DFT results

crystal, space group, system, functional, remark, result
the aqueous cleavage of the Si-N bond of Si(NHSiH3)(OH)2-NHSiH3 (a cluster model of silicon nitride) by HF2⁻ with NH4⁺, -, "3 further explicit waters, etchant at 1 mol/L, its parts already together, associative path", B3LYP-D4/C-PCM, this method missed its lab check; ωB97M-V's Si-N barriers are far below those from measured etch rates, ΔG at 25 °C from the lower to the upper of the two points defining the ωB97M-V barrier 59.1 kJ/mol
wurtzite aluminum nitride, P6_3mc, "point defect Al_N, spin magnetic moments of 2 and 1 μB in charge states 0 and -1, respectively", HSE06 hybrid DFT, "such barriers missed their lab check, and real ones can be far lower", Marcus barrier for electron capture in charge state 0 0.30 eV
LaF3(0001), -, "ligand transfer F* + GeCl4 → Cl* + GeFCl3, which hands Cl to a top La atom (originally bonded to 9 F), surface unit cell of 1.33 nm²", ωB97M-V//r²SCAN+rVV10, not checked against measurements; other bonds change too, "reactant adsorption energy before reaction (negative means binding) -0.73 eV; overall reaction energy, separated reactants to separated products -0.12 eV; ΔE_rxn (separated reactants → adsorbed products, before desorption) -1.07 eV; desorption energy of the product molecule 0.95 eV"
monoclinic HfO2, P21/c, "Sr on Hf's site next to Ta on Hf's site, charge -2, spin 1/2, about C1 symmetry, nucleus: O with 1 Hf at 1.98 Å, 1 Ta at 2.00 Å and 1 Sr at 2.43 Å, 2.0 Å from the atom with the most spin", PBEsol on HSE06 geometries, "the sign means little, as η is near 1", electric quadrupole interaction constant eQV_zz/h of O-17 -1.71 MHz
molybdenum, Im-3m, "ordered substitutional alloy with Cr occupying 1/16 of the Mo sites, charge-neutral Mo15Cr cell with Pm-3m symmetry, uniaxial tensile loading along [100], all other stress components relaxed to zero", r2SCAN meta-GGA, "run without spin, though a magnetic state lies lower at the highest stress", Cauchy stress at 1% tensile strain 4.12 GPa; Cauchy stress at 2.5% tensile strain 9.80 GPa; Cauchy stress at 5% tensile strain 18.0 GPa; Cauchy stress at 7.5% tensile strain 24.4 GPa; Cauchy stress at 10% tensile strain 29.0 GPa; Cauchy stress at 11.2% tensile strain 30.1 GPa
titanium disilicide, Fddd, "palladium atoms randomly occupying titanium lattice sites, 2.9 defects per 100 lattice sites, i.e. 9% of the Ti sublattice", r²SCAN on PBEsol geometries, -, rough proportion of the projected density of states (PDOS) at the Fermi energy due to titanium 75 %; rough proportion of the projected density of states (PDOS) at the Fermi energy due to silicon 19 %; rough proportion of the projected density of states (PDOS) at the Fermi energy due to palladium 5 %
clean rutile-type SnO2(110), -, "etch step PF3(g) → F (on 1 Sn) + PF2 (on 1 O and 1 Sn) (PF3 breaking its P-F bond), 1.29 nm² supercell", r²SCAN+rVV10, sensitive to the slab's thickness, "energy of the highest occupied state of the initial slab, referenced to vacuum -7.83 eV; slab LUMO energy vs. vacuum before the reaction step -6.43 eV; change in surface-normal dipole per cell at the TS vs. the pre-reaction surface (outward positive) -0.04 e Å"
RuAl(110) with a terrace F coverage of 4.0 nm⁻², -, "etch step *RuF4 + *F → RuF5(g) (the Ru is an adatom, and takes F from the terrace), surface unit cell of 1.00 nm²", r²SCAN+rVV10, r2SCAN+rVV10's magnetism here may be an artefact; the open-shell product is less sure, ΔZPE of reaction with the products at infinite separation -0.01 eV
an extra Ag atom in amorphous SiOₓ with x = 1.5, -, "charge -1, Fermi level at mid-gap, mean over cells' lowest sites", r²SCAN+rVV10 on r²SCAN geometries, not checked against measurements; the glass is a bond-switching model, insertion energy relative to bulk Ag 2.70 eV; incorporation energy relative to an isolated Ag atom -0.47 eV
insertion channel of the gas-phase SiF2 + MoI4 reaction leading to Mo(SiF2I)I3, -, -, r²SCAN-D4//ωB97X-D3(BJ), the same calculation in ωB97M-V missed its lab check on transition metals' reaction enthalpies, Δ_rH(298 K) -130.4 kJ/mol
"ring fragment cyclo[C(CH3)(Si)CHCHCHCH] on Si-terminated ZrSi2(021), axes c < a < b", -, -, optB88-vdW//rev-vdW-DF2, the same calculation in rev-vdW-DF2 missed its lab check, formation energy w.r.t. CH4(g) + SiH4(g) + H2(g) 5.34 eV
"wurtzite ZnO doped with Ce (2.08% of cation sites), charge-compensated by cation vacancies (2.08% of cation sites)", -, "unstressed, one Zn46CeO48 SQS, uniform polarity inversion across the flat-layer hexagonal state", DFT-LDA, the same calculation in r2SCAN+rVV10 missed its lab check; real films switch at far lower fields, "intrinsic coercive field from the maximum slope of the switching path, forward 18.8 MV/cm; intrinsic coercive field from max. dE/dP along the path, backward switching 19.1 MV/cm"
"La/H co-substituted polar orthorhombic Hf0.5Zr0.5O2, La at 3.12% of the cation sublattice and H at 1.56% of the anion sublattice", -, "zero stress, single Zr16Hf15LaO63H SQS cell, homogeneous polarization switching with polar and spacer layers interchanged", r²SCAN+rVV10, not checked against measurements, "energy of the polarization-reversed state with respect to the starting state, for a fixed dopant arrangement 14.8 meV per formula unit; ½ΔP on switching, c-axis component 51.9 μC/cm2"
reaction AlH(iPr-amd)* → Al(iPr-amd)* + H* on Al-terminated NiAl(100), -, "iPr-amd: N,N'-diisopropylacetamidinate", r²SCAN+rVV10//rev-vdW-DF2, this method puts whole depositions too far uphill, "energy change of the surface reaction, each species adsorbed on its own 0.04 eV"
PtAl, P2_13, "unsupported (100) film with a thickness of 0.73 nm, made, ordered adsorption of 4.2 O atoms per nm² on the upper surface of a film 6 atomic layers thick, both surfaces ending in Al/Pt and cut 0.92 Å above the next Al/Pt layer, current flow at 300 K along the in-plane <100> direction that conducts better", r2SCAN meta-GGA, not checked against measurements, ballistic conductance per unit width at E − E_F = -0.2 eV 2.95 G₀/nm; ballistic conductance per unit width at E − E_F = -0.1 eV 2.97 G₀/nm; ballistic conductance per unit width at E − E_F = +0.1 eV 2.67 G₀/nm; ballistic conductance per unit width at E − E_F = +0.2 eV 1.75 G₀/nm
β-Ga2O3 (C2/m) with Pb on 4.17% of the Ga sites (1.6×10²¹ cm⁻³), -, "periodic array of neutral dopants, site beside 6 O, at the undoped r2SCAN lattice, a competing form, moved to the site beside 4 O, site symmetry m", r2SCAN meta-GGA, not checked against measurements, energy relative to the preferred form with site symmetry m 0.26 eV; mean bond distance between the lead atom and its first neighbours 2.109 Å; shortest bond length around Pb 2.093 Å; longest bond distance from Pb to its first coordination shell 2.134 Å; Pb offset from the regular lattice position 0.03 Å; magnetic moment per dopant atom 0.93 μB
monoclinic HfO2(010) between TiN(001) electrodes, -, added Mg atom (bonded to 5 O at 1.92 to 2.38 Å; 3.2 Å into the monoclinic HfO2(010) from the electrode's outer plane) at Mg on Hf's site (3.2 Å into the monoclinic HfO2(010) from the electrode's outer plane) in a stack, r²SCAN ΔSCF, "atoms' shifts narrowly missed their lab check; one small model of the interface; the stack has a lower, rebuilt form; the oxide's binding energies are probably too high", Fermi-level-referenced Mg 2p binding energy (calibrated with one measured line) 50.64 eV
oxygen vacancy complexed with nitrogen in the vicinity of the interface of amorphous Al2O3 with bixbyite-type In2O3(001), -, "2.4 Å from interface 1, on the bixbyite In2O3 side", r2SCAN meta-GGA, one site in one model; shallow levels aren't counted; the passivant doesn't stay bonded at the defect; the defect moves or rebonds away from this site; includes a wider rearrangement of the stack; a more oxidized form may be more stable, "stable defect charge at E_F = 0, with E_F measured from the VBM of bixbyite In2O3 5 e"
α-cristobalite SiO2(101) surface with 4.9 single silanol groups/nm², -, "reaction O-H* + SiCl4 + NH3 → O-SiCl3* + NH3·HCl (first ligand exchange), 1.63 nm² surface cell", r²SCAN+rVV10, -, ΔE_ZPE for the forward barrier from the adsorbed state -0.04 eV; zero-point vibrational energy (ZPVE) correction to the transition state energy with respect to the isolated reactants 0.05 eV; zero-point correction to the co-adsorption energy of both molecules before reaction 0.10 eV
yttrium monosilicide, Cmcm, "silicon atoms randomly occupying yttrium lattice sites, Y-site fraction 12%, overall site fraction 6.2/100, no phonons, direction-averaged", LDA + Kubo-Greenwood on PBEsol geometries, many defects may have changed form on relaxing, ρ_res 142 μΩ·cm; residual electrical resistivity normalized by defect concentration 23 μΩ cm per % of sites
reaction Cu(hfac)(cod)* → Cu(hfac)* + cod* on Al-terminated θ-CuAl2(001) precovered with 1.6 hfac per nm², -, "1.83 nm² cell, cod: 1,5-cyclooctadiene, hfac: hexafluoroacetylacetonate", optB88-vdW//rev-vdW-DF2, "the same calculation in rev-vdW-DF2 missed its lab check on clean surfaces' barriers; the barrier may be far too high, as the path may not begin at the reactant's lowest pose; the surface itself rearranges; the layer rearranges into a higher form than its reference, and a lower one may exist; it binds differently on the clean surface; further bonds break past the saddle", difference in gas-referenced transition-state energy between the covered and clean surfaces (covered − clean) 0.92 eV
zincblende SiGe, -, "point defect Mn_Si, an ordered alloy, charge -2, spin 5/2, about Td symmetry, nucleus: Ge with 4 Si at 2.39 to 2.41 Å, 6.06 Å from the atom with the most spin, mean of 12 alike", HSE06 hybrid DFT, the isotropic part lacks core polarization, isotropic hyperfine coupling A_iso of the ⁷³Ge nucleus -0.91 MHz; ⁷³Ge dipolar hyperfine constant T (A∥ = a_iso + 2T) -0.09 MHz
a 2-atom Re cluster on monolayer MoSe2, -, lowest heaped or upright form, r²SCAN+rVV10, -, "minimum Re-Re interatomic distance in the cluster 2.16 Å; d_min(Se_surf) 2.44 Å; Q_Bader of the cluster 0.41 e; m_s of the cluster (Hirshfeld, net) 2.1 μB; E_adh (vs. isolated cluster at its as-adsorbed geometry, positive if bound) 2.61 eV"
diffusive transport of aluminum in the bulk of ruthenium, -, -, r2SCAN meta-GGA, this method missed its lab check, "vacancy-mediated migration barrier of substitutional Al on Ru sites, as an Al–vacancy pair 2.12 eV"
hafnium, P6_3/mmc, Ag impurity, PBEsol on r²SCAN geometries, the same calculation in r2SCAN missed its lab check; this route is in doubt, "equilibrium E_a for interstitial diffusion, from the ground-state site 3.33 eV"
low-density a-InGaZnO4 (ρ = 5.53 g/cm³), -, "Zn atom (bonded to 4 O; to 5 O without the defect; 2.76 Å from the defect) at interstitial H (charge +1; as a hydroxyl; nearest metals Zn at 2.4 Å, Ga at 2.7 Å, Zn at 2.8 Å, Ga at 2.8 Å and Zn at 2.9 Å)", r2SCAN meta-GGA, such values missed their lab check; a learned potential made the glass, ⁶⁷Zn quadrupolar coupling constant C_Q 29.9 MHz; quadrupolar asymmetry parameter η_Q 0.58
zirconium silicate, I4_1/amd, "F_O–N_O complex, minimum-energy configuration at every charge state", DD-r²SCAN, its two charges lie on unlike sites or axes; not checked against measurements, (+/0) charge transition level above the VBM 2.87 eV; pressure coefficient of ε(+1/0) − E_V -5 meV/GPa; pressure coefficient of E_C − ε(+1/0) 31 meV/GPa
the aqueous oxidation of the Si-Ge bond of SiH3-GeH3 (a cluster model of SiGe) by H2O2 with HF, -, "3 further explicit waters, etchant at 1 mol/L, its parts already together, multistep oxidation", ωB97M-V/SMD//B3LYP-D4, this method missed its lab check; ωB97M-V's barriers for Ge and SiGe are far above those from measured etch rates, "overall free-energy barrier ΔG‡ (25 °C, largest climb from the reactants or any earlier minimum) 130.7 kJ/mol; common logarithm of the transition-state theory (TST) rate per bond per second with 1 molar pre-associated etchant at 25 °C -10.1"
clean GaP (110), -, "neutral Al atom on Ga's site, surface cell area 1.25 nm²", HSE06-D3(BJ)//r²SCAN+rVV10, r2SCAN+rVV10 missed its lab check, "E_seg (layer 6 → top layer), negative if favorable 0.21 eV; ΔE_seg(L6→L2), negative for favourable segregation -0.05 eV; ΔE_seg(L6→L3), negative for favourable segregation 0.00 eV; E_seg(6→4), negative = favourable 0.00 eV"
alpha-alumina, R-3c, "C_O–Cu_i complex, minimum-energy configuration at every charge state", DD-r²SCAN, not checked against measurements, "relaxation volume ΔV_rel of the -1 charge state, Fermi energy at the valence band edge 17.8 Å3; relaxation volume ΔV_rel of the -1 charge state, Fermi energy at the conduction band edge 9.7 Å3; gradient of formation energy against tensile biaxial strain, (001) plane, charge -1, p-type limit (E_F at VBM) -466 meV/%; minimum ∂E_form/∂ε over orientations, uniaxial tension along [100] with lateral relaxation, charge state -1, Fermi level at E_v -183 meV/%; max. dE_f/dε over orientations (uniaxial stress ∥ [100], tensile ε > 0, q = -1, E_F = E_VBM) -152 meV/%"
unfunctionalized (10-10) face of ZnO in the wurtzite structure, -, "surface O atom (bonded to 3 Zn, and to Si of the adsorbate; 0.2 Å above the adsorbate-free surface's top heavy atom) beside the adsorbed product of the step SiH2(NEt2)2 → SiH2(NEt2)* + NEt2*, surface coverage 0.75 nm⁻²", r²SCAN+rVV10, the product may have lower forms, smallest bonded O–Zn distance 2.08 Å; maximum bond distance r_max(O–Zn) 2.25 Å; interatomic distance of the O-Si bond (substrate to adsorbate) 1.64 Å
reaction Ti(N(CH3)2)Cl* → Ti(N(CH3)2)* + Cl* on Si/Ti-terminated Ti5Si3(0001), -, -, r²SCAN+rVV10//rev-vdW-DF2, "this method puts whole depositions too far uphill; run without spin, with rev-vdW-DF2's change with spin added; the program warned about an electronic state", "energy change of the surface reaction, each species adsorbed on its own -0.36 eV"